First-principles data

At the DFT (r2SCAN) level, the (11-20) surface of MnSrTeO6 (P312) (10.2 Å film) shows a surface energy of 1.3 J m⁻². According to TM, TaZr3Se8 (C2/m) has a density of states within about 0.4 eV of the Fermi energy of 0.322 states/eV per atom. At the DFT (r2SCAN) level, a substitutional iodine impurity at the selenium site (next to 2 Mg) in MgCa2BaSe4 (Cmcm) (12.5% I) shows a total magnetic moment per cell of 0.955 μ_B and a max. atomic spin moment m_s of 0.184 μ_B. At the r²SCAN+SOC level, the (11-20) surface of ZnTaTiC (R3m) (9.2 Å film) shows a vacuum work function of 3.3 eV. At the DFT (r2SCAN) level, a neutral missing zirconium atom in In5IrZr (P4/mmm) (28-atom cell) shows a density of states within about 0.4 eV of the Fermi energy of 0.335 states/eV per atom. At the BEEF-vdW level, the (11-20) surface of In4NP3 (P3m1) (6.0 Å film) shows a calculated energy band gap of 0.8 eV. According to BLYP, the (11-20) surface of ZrHfN (P3m1) (14.5 Å film) (remark: doubtful: it includes the strain energy of another functional's geometry) has a surface energy of 1.6 J m⁻². According to DFT (r2SCAN), a neutral missing zirconium atom (next to 3 C and 3 N) in ZrHfCN (P3m1) (32-atom cell) has a density of states within about 0.4 eV of the Fermi energy of 0.285 states/eV per atom. According to optPBE-vdW, a neutral N-on-C antisite (site 2 of 2) in Ta4WC2N3 (Cm) (30-atom cell) has a density of states within about 0.4 eV of the Fermi energy of 0.285 states/eV per atom. According to PET-OMat-S (machine-learned potential), the (010) surface of Cu2GeS3 (copper germanium sulphide) (Imm2) (22.1 Å film) has a surface energy of 0.3 J m⁻². According to DFT (r2SCAN), a substitutional lithium impurity at the nickel site (site 3 of 3) in Ni5Pd5Pt2Fe4 (Cm) (20% Li) has a density of states within about 0.4 eV of the Fermi energy of 0.606 states/eV per atom, a degree of spin polarisation around E_F of -56.15 %, a total magnetic moment per cell of 18.5 μ_B and a max. atomic spin moment m_s of 3.365 μ_B. At the DFT (PBEsol) level, Sr3EuMg4Bi8 (Amm2) shows a highest zone-center phonon frequency of the computed cell of 265.9 cm⁻¹, a max. atomic spin moment m_s of 6.843 μ_B and a EuMgBi2–SrMgBi2 mixing energy (I4/mmm endmembers as reference) of 1.906 meV atom⁻¹. At the DFT (r2SCAN) level, Zr4CS (P2/m) shows a lattice parameter along the a axis of 5.470 Å, a unit cell dimension b of 3.408 Å, a lattice constant c of 6.064 Å, a crystallographic density D_x of 6.009 g/cc, an average distance from each atom to its closest neighbor of 2.361 Å and a mean bond length at the S site for 6-fold coordination of 2.543 Å. At the hybrid DFT (HSE06) level, a thin (010)-oriented layer of MoTaSi (about 12 Å thick ({100} on the underlying tetragonal axes)) shows a density of states within about 0.2 eV of the Fermi energy of 0.439 states/eV per atom. At the PET-OMAD-S (machine-learned potential) level, AlInAsSb (Pmn2_1) shows a V/N of 29 Å3/atom. According to optB88-vdW, B2 VRu (Pm-3m) has a density of states within about 0.4 eV of the Fermi energy of 1.756 states/eV per atom. At the hybrid DFT (HSE06) level, Cu5Ni2Co3 (P3m1) (remark: doubtful: it includes the strain energy of another functional's geometry) shows a ΔE_f of 0.1 eV/atom. At the DFT (PBEsol) level, Ti2AlKO6 (C2/c) shows an electron band mass of 7.49 m0. At the AM05 level, the (100) surface of Mg2CdZn2S5 (I-4m2) (5.9 Å film) shows a conduction band minimum below the vacuum level of 3.1 eV. According to EAM (force field), Cu2Fe3Ni3 (Cmmm) has a Debye temperature derived from elastic moduli of 375.0 K. According to hybrid DFT (HSE06), VPd (P4/mmm) has a density of states within about 0.2 eV of the Fermi energy of 0.648 states/eV per atom and a mean carrier speed at the Fermi energy of 5.457 10⁵ m/s. According to DFT (r2SCAN), the (110) surface of Cu2PdPt (Fm-3m) (4.2 Å film) has an average distance from each atom to its closest neighbor of 2.551 Å, a film thickness t from the outermost nuclear positions of 2.222 Å and a minimum interatomic distance of 2.537 Å. At the DFT (r2SCAN) level, a neutral missing oxygen atom (4-fold site) in Nb2Ta2SrO6 (P4/mmm) (33-atom cell) shows a density of states within about 0.4 eV of the Fermi energy of 0.309 states/eV per atom. According to HISS, the (010) surface of Cd2BaK2Te4 (C2/m) (4.6 Å film) (remark: doubtful: it includes the strain energy of another functional's geometry) has a surface energy of 0.3 J m⁻².